First-principles data

With r2SCAN+rVV10, we obtain for rutile TiO2 with 1 B_Ti and 1 H_i per 8-f.u. cell (lowest arrangement found, stress-free, space group P1, the ideal rutile cell's axes a ≤ b) (remark: not checked against measurements; from finite fields, so perhaps 2-3% low) an optical dielectric constant ε_opt (E ∥ a) of 5.53, an ion-clamped dielectric constant along b of 5.46 and an optical dielectric constant along the c axis of 6.52.
Calculations on perovskite CaHfO3 ((001) film at -2% biaxial strain, space group P21/m, pseudocubic axes a ≤ b) with PBEsol on r2SCAN+rVV10 geometries (remark: this method missed its lab check) yield an optical dielectric constant ε_opt (E ∥ a) of 4.46, an ion-clamped dielectric constant along b of 4.38 and an optical dielectric constant along the c axis of 4.50.
With DFT (PBEsol), we obtain for anatase TiO2:Sn (6 Sn_Ti per 8 f.u.) (one quasi-random cell, stress-free, space group C2/m, the ideal anatase cell's axes a ≤ b) (remark: the same calculation in PBEsol on the r2SCAN+rVV10 structure missed its lab check) an optical dielectric constant ε_opt (E ∥ a) of 4.62, an ion-clamped dielectric constant along b of 4.56 and an optical dielectric constant along the c axis of 4.65.
With DFT-LDA, we obtain for perovskite-type SrTiO3 in which carbon replaces 1 of the titanium atoms in 4 formula units (stress-free, space group P1, pseudocubic axes a ≤ b ≤ c) (remark: the same calculation in PBEsol on the r2SCAN+rVV10 structure missed its lab check) an optical dielectric constant ε_opt (E ∥ a) of 4.68, an ion-clamped dielectric constant along b of 4.82 and an optical dielectric constant along the c axis of 4.86.
Calculations on anatase TiO2 ((101) film at -1% biaxial strain, space group C2/m, the ideal anatase cell's axes) with PBEsol on r2SCAN+rVV10 geometries (remark: this method missed its lab check) yield an optical dielectric constant ε_opt (E ∥ a) of 6.77, an ion-clamped dielectric constant along b of 6.97 and an optical dielectric constant along the c axis of 6.25.
With DFT (PBEsol), we obtain for perovskite-structured LaAlO3 (stress-free, space group Imma, pseudocubic axes a ≤ b ≤ c) (remark: the same calculation in PBEsol on the r2SCAN+rVV10 structure missed its lab check) an optical dielectric constant ε_opt (E ∥ a) of 4.72, an ion-clamped dielectric constant along b of 4.79 and an optical dielectric constant along the c axis of 4.79.
Calculations on a rutile (001) TiO2/ZrO2 SL (1 and 1 cation planes in turn, stress-free, space group Cmc21, the ideal rutile cell's axes a ≤ b) with DFT (PBEsol) (remark: the same calculation in PBEsol on the r2SCAN+rVV10 structure missed its lab check) yield an optical dielectric constant ε_opt (E ∥ a) of 5.70, an ion-clamped dielectric constant along b of 5.70 and an optical dielectric constant along the c axis of 6.06.
Calculations on Al-substituted rutile TiO2 (12-f.u. supercell, 2 Al_Ti, 1 oxygen vacancy) (one quasi-random cell, stress-free, space group P1, the ideal rutile cell's axes a ≤ b) with PBEsol on r2SCAN+rVV10 geometries (remark: this method missed its lab check) yield an optical dielectric constant ε_opt (E ∥ a) of 6.39, an ion-clamped dielectric constant along b of 6.36 and an optical dielectric constant along the c axis of 7.26.